First-principles data

Within GW (G0W0@r2SCAN), Rb on the Cs site in caesium tetrachloropalladate(II) (Cs2PdCl4) [P4/mmm] (8.33% Rb doping) is found to have a calculated widest gap near the Fermi level of 4.708 eV and a calculated gap between filled and empty levels of 4.708 eV.
Within rVV10, a sheet of TiSTe [R-3m] (3-layer stack) is found to have a cleavage energy of 0.4 J/m2.
A neutral interstitial O atom in ZnGa2SnN4 [I-4] (40-atom host supercell, chemical potentials taken from the elemental phases) was studied in SevenNet-0 (machine-learned potential), where its formation energy equals 1.3 eV.
Within r2SCAN meta-GGA, Zn2Cd4S5Se [P1] is found to have an electron effective mass of 0.15 m_e.
Within GGA-PBEsol, the neutral Rh vacancy in FeRhNi2 [P4/mmm] (32-atom host supercell, chemical potentials taken from the elemental phases) is found to have a formation energy of 1.9 eV.
Within MACE-MPA-0 (machine-learned potential), the (100) surface of Ca2In3 [Fdd2] (10.8 Å film) is found to have a surface energy of 0.6 J/m2.
A (100) film of dicobalt germanide (Co2Ge) (thickness ≈ 7 Å, Ni substituted for the outermost Co) was studied in HSE06 hybrid DFT, where its magnetic moment equals 0.8 μB/atom.
Within WC, NbMo5 [C2/m] is found to have a density of states within about 0.4 eV of the Fermi level of 0.595 states/eV per atom.
The (10-10) surface of Mg6MnGa2 [P-62m] (13.9 Å film) was studied in MS1 (remark: not the ground state), where its magnetic moment equals 0.4 μB/atom.
C on the N site (site 7 of 8) in ZrTa4Nb3N8 [P3m1] (12.5% C doping) was studied in GGA-PBEsol, where its density of states within about 0.4 eV of the Fermi level equals 0.297 states/eV per atom.
A neutral As antisite on the Ta site in Ba2TaAs3 [Cmcm] (24-atom host supercell, chemical potentials taken from the elemental phases) was studied in HSE06 hybrid DFT (remark: doubtful: it includes the strain energy of another functional's geometry), where its formation energy equals 3.2 eV.
Within HSE06+D3(BJ), Ta9As2Te16 [P1] (far pair) is found to have a density of states within about 0.4 eV of the Fermi level of 0.316 states/eV per atom.